Simulation summary

[a mean-field microkinetic model on rev-vdW-DF2 (worse than guessing on published processes)] thermal ALD of TiSi2 by sequential TiF4, then SiH4, then H2 exposures on Si/Ti-terminated C54-type TiSi2(131) (axes ordered a < b < c), doses: 10 Pa for 2 s then 100 Pa for 10 s then 100 Pa for 10 s, with 5 s purges (remark: this model missed its lab check; some by-products' volatility is assumed; saturation is unsure, as dense layers rebuild the surface; no growth of TiSi2; that may be false, as this functional puts deposition too far uphill): net growth per cycle (GPC) of Si at 100 °C = 0.00 atoms/nm², net growth per cycle (GPC) of Ti at 100 °C = 0.00 atoms/nm², net growth per cycle (GPC) of Si at 200 °C = 0.00 atoms/nm², net growth per cycle (GPC) of Ti at 200 °C = 0.00 atoms/nm²